| crystal | space group | system | functional | remark | result |
|---|---|---|---|---|---|
| hydrogenated amorphous silicon carbonitride (SiCN:H) with 21% H (modelled as Si46N32C26H28) | - | reaction Si-H + NH3 → Si-NH2 + H2 of one molecule with one Si-H bond, at one 1.49 Å bond picked as typical, with the attacked Si bonded to 1 H, 1 N and 2 C, and the leaving H to 1 Si | PBE0-D3(BJ) on r2SCAN+rVV10 geometries | the glass is a bond-switching model; this glass's gap and easiest reactions may be those of defects | theoretical zone-center band gap of the bare supercell before adding the molecule 4.64 eV; theoretical E_g (supercell, Γ, pre-reaction complex) 4.69 eV; theoretical Γ-point band gap of the product supercell 4.75 eV |
| (11-22) twin boundary in WC-type WC | - | - | LAK + Landauer transport | the same calculation in r2SCAN missed its lab check on pure metals' clean boundaries | specific resistance 5.83 fΩ m²; average electron reflection coefficient 55.1 %; Landauer–Büttiker conductance per unit area 0.09438 ×10¹⁵ S/m² |
| gas-phase dissociation InMe(acac) → InMe + acac | - | acac: acetylacetonato | PBE0-D3(BJ)//ωB97X-D3(BJ) | not checked against measurements | dissociation energy at 0 K 2.38 eV |
| amorphous 4:2:3 indium-gallium-zinc oxide | - | Zn atom (with a share of the trapped electrons; neighbours O at 1.93, 1.95 and 2.08 Å; nearest metal Ga at 2.53 Å; 1.68 Å from the defect) at an O vacancy (charge 0; the missing O was bonded to 1 In, 1 Ga and 1 Zn; nearest metals Ga at 1.6 Å, Zn at 1.7 Å, In at 2.3 Å, In at 3.0 Å and Zn at 3.1 Å) | HSE06 on r2SCAN geometries | such values missed their lab check; a learned potential made the glass | ⁶⁷Zn quadrupole coupling constant (C_Q) 17.1 MHz; asymmetry parameter of the nuclear quadrupole interaction 0.30 |
| bixbyite In2O3 | - | oxygen divacancy (VO–VO), net spin moment: 1 μB for charge +3, 0 μB for charge +2, metastable defect configuration for charge +3 | DD-r2SCAN | one charge is never the lowest (negative U); the pair isn't bound at some charges; such values missed their lab check | E_em^vert (e⁻ capture, initial q = +3) 1.05 eV; vertical electron photoionization energy of the defect in charge state +2 2.48 eV |
| V_OH defect (one H inside an O vacancy) in a-In-Ga-Zn-O with In:Ga:Zn = 2:1:3 | - | q = -1, H–In = 1.78 Å, H–Zn = 1.80 Å, nearest O at 2.48 Å from H | DFT (r2SCAN) | a learned potential made the glass; this method's wavenumbers just missed their lab check | largest harmonic wavenumber of the hydrogen vibrations 1677 1/cm; net atomic charge of H from Bader analysis -0.46 e |
| reactant complex of the gas-phase reaction Al(CH3CH(CH3)O)(CH3)2 + SiH(NH2)3 → AlH(CH3CH(CH3)O)(CH3) + Si(CH3)(NH2)3 | - | singlet; second reactant: a molecular model of a hydride on nitride; surface modeled: silicon nitride | r2SCAN-D4//ωB97X-D3(BJ) | not checked against measurements | enthalpy change from the free reactants at 298 K -111.4 kJ mol⁻¹ |
| 6.25 cat.% La-doped tetragonal (P42/nmc) ZrO2 with charge-compensating vacancies on 1.56% of the oxygen sites and the dopants filling consecutive cation planes perpendicular to the c axis of the polar phase | - | σ = 0, Zr30La2O63 supercell | DFT (LDA) | the same calculation in r2SCAN+rVV10 missed its lab check | mean static k value at fixed strain 34.9; minimum principal value of the static relative permittivity tensor at fixed strain 25.5; middle eigenvalue of the static dielectric tensor at fixed strain 36.5; maximum principal value of the clamped static dielectric tensor (constant strain) 42.6 |
| two-atom system of uncharged Mn and Rb in free space | - | lowest-lying electronic state obtained | scalar-relativistic r2SCAN | - | energy of the second-lowest electron configuration found relative to the lowest at r = 0.35 Å 0.07 eV; energy of the second-lowest electron configuration found relative to the lowest at r = 0.4 Å 0.28 eV; energy of the second-lowest electron configuration found relative to the lowest at r = 0.45 Å 0.80 eV; energy of the second-lowest electron configuration found relative to the lowest at r = 0.5 Å 0.50 eV; energy of the second-lowest electron configuration found relative to the lowest at r = 1 Å 0.18 eV; energy of the second-lowest electron configuration found relative to the lowest at r = 1.1 Å 0.05 eV |
| decomposition of chemisorbed or physisorbed CH3CH2CH2CH2 to surface-bound CH3CH2CH2CH and H on Al/Sc-terminated Al3Sc(111) | - | - | harmonic transition-state theory on rev-vdW-DF2 | this method missed its lab check on barriers | log10 of the forward rate constant in s⁻¹ at 200 °C 4.9; log10 of the forward rate constant in s⁻¹ at 300 °C 6.3; log10 of the forward rate constant in s⁻¹ at 400 °C 7.3; 300 °C reverse rate constant per site at unit coverages, log10(k/s⁻¹) 2.5 |
| gas-phase dissociative ionization e⁻ + MnCp(OH) → Mn(OH)⁺ + Cp + 2 e⁻ | - | - | B2GP-PLYP-D3(BJ)//ωB97X-D3(BJ) | not checked against measurements | 0 K thermochemical threshold energy 10.75 eV |
| an isolated pair of neutral Mo and Ta atoms | - | lowest electronic state found, relative to the separate atoms | scalar-relativistic PBE0 | not checked against measurements | V(r = 0.8 Å) 603.2 eV; V(r = 0.9 Å) 355.4 eV; V(r = 1 Å) 210.5 eV |
| gas-phase dissociation ScH(OMe)2 → ScH(OMe) + OCH3 | - | - | CCSD(T)//ωB97X-D3(BJ) | not checked against measurements | dissociation energy at 0 K 5.29 eV |
| ZrO2 (polar orthorhombic Pca2₁) doped with Er on 6.25% of the cation sublattice and charge-balanced by vacancies on 1.56% of O sites | - | zero pressure, single Zr30Er2O63 SQS realization, uniform (no nucleation or domain walls) switching through the tetragonal phase | r2SCAN+rVV10 | not checked against measurements | ferroelectric switching barrier 30.5 meV per formula unit; ΔE(reversed − initial), same dopant site occupancy 12.4 meV per formula unit; c-axis spontaneous polarization, half the polarization change on switching 48.3 μC/cm2 |
| CH2CHCHNC dissociation into CH2CHCH and CN on the Ni-terminated (100) surface of δ-Ni2Si (lattice axes b < a < c) | - | - | r2SCAN+rVV10//rev-vdW-DF2 | the same calculation in rev-vdW-DF2 missed its lab check | activation barrier relative to the adsorbed reactant 0.98 eV |
| diamond cubic Si | Fd-3m | Pt on Si's site, charge -1, spin 1/2, about C1 symmetry, nucleus: Si with 4 Si at 2.34 to 2.36 Å, 3.86 Å from the atom with the most spin | r2SCAN on HSE06 geometries | not the lowest state that a search found; the ground state is unsure | N↑ − N↓ in the atom's Voronoi cell 0.040 electrons |